First-principles data

Within PBEsol, Sr2AuO2I in R-3m is found to have a conduction-band effective mass of 0.59 m_0.

gold cadmium aluminum telluride (AuCdAlTe3) in Cm was studied in PBEsol, where its softest optical mode frequency at q = 0 (negative if unstable) equals 22.90 cm^-1.

ordered AlI0.5Br0.5 in C2/m (on the lattice of Ga2IBr) was studied in HSE06+D3(BJ), where its calculated VBM–CBM gap equals 1.11 eV.

cesium potassium thallium chloride (CsK2TlCl4) in P2/m (+1% biaxial strain in the (010) plane) was studied in PBEsol, where its conduction-band effective mass equals 0.66 m_0.